First-principles data

Within r2SCAN+rVV10, ReHgCl6 in P-31c is found to have a volume of 25.9 Å^3/atom.
Within r2SCANh, CoMnAs in F-43m is found to have a volume of 15.7 Å^3/atom.
Within r2SCAN+U+rVV10, TiBiSiO5 in P-1 is found to have a volume of 12.7 Å^3/atom.
PtReTi3 in I4mm was studied in PBEsol, where its volume equals 15.2 Å^3/atom.